Computed values

Task: estimate the GGA-PBEsol result for hexagonal PbHCl (P63/mmc).
Answer: energy of formation -0.39 eV per atom

Q: What does SCAN give for Bi2FeAlO6 (C2/m) (remark: doubtful: it includes the strain energy of another functional's geometry)?
A: The energy of formation is -1.75 eV per atom.

Q: What does PBE+D2 give for MgZn5S6 (Pmm2) (remark: doubtful: it includes the strain energy of another functional's geometry)?
A: The energy of formation is -0.92 eV per atom.

Task: estimate the SevenNet-0 (machine-learned potential) result for 2H-InCuO2 (P63/mmc).
Answer: energy of formation -1.18 eV per atom

Task: estimate the PW91 result for cubic TiCaO3 (remark: doubtful: it includes the strain energy of another functional's geometry).
Answer: energy of formation -3.12 eV per atom
Experimentally, TiCaO3 (Pnma) has a formation enthalpy of -1660 kJ/mol (298 K).

Task: estimate the MACE-MPA-0 (machine-learned potential) result for orthorhombic ordered CdSnSTe0.5Se0.5 (Pmm2).
Answer: energy of formation -0.39 eV per atom

Q: What does SevenNet-0 (machine-learned potential) give for CrNbSe4 (P-6m2) (remark: doubtful: it includes the strain energy of another functional's geometry)?
A: The energy of formation is -0.62 eV per atom.

Q: What does GGA-PBE give for monoclinic ordered In0.25Ga0.25Al0.5Sb (Pm)?
A: The energy of formation is -0.13 eV per atom.

Task: estimate the DFT-LDA result for NaLiAu2Se2 (P4mm).
Answer: energy of formation -0.46 eV per atom

Q: What does GGA-PBEsol give for Ba2ZrHfO6 (Fm-3m)?
A: The energy of formation is -3.44 eV per atom.

Task: estimate the optB88-vdW result for cubic TaSe2 (Pa-3).
Answer: energy of formation -0.39 eV per atom

Q: What does GGA-PBEsol give for trigonal MoSnS4 (P3m1) (remark: doubtful: it includes the strain energy of another functional's geometry)?
A: The energy of formation is -0.47 eV per atom.

Task: estimate the PBE+D3(BJ) result for rhombohedral Bi6PbTe10 (R-3m).
Answer: energy of formation -0.25 eV per atom
As measured, it has a formation enthalpy of -333 kJ/mol (298 K).

Task: estimate the r2SCAN meta-GGA result for cubic Rh3Nb (Pm-3m) (remark: doubtful: it includes the strain energy of another functional's geometry).
Answer: energy of formation -0.56 eV per atom

Q: What does TPSS give for cubic PbRbBr3 (Pm-3m)?
A: The energy of formation is -1.35 eV per atom.

Task: estimate the GGA-PBEsol result for rhombohedral Ni9Mo2Ti (R3m).
Answer: energy of formation -0.19 eV per atom